First-principles data

Cs2KMoBr4Cl2 in I4/mmm / DFT (r2SCAN) / volume per atom 35 Å3/atom
CaY2O4 in Cmcm / DFT-PBEsol / volume per atom 14 Å3/atom
K2TeI3Br in Fmm2 / DFT-PBEsol / volume per atom 41 Å3/atom
Pd4Ag2Au in C2 / DFT-PBEsol / volume per atom 15 Å3/atom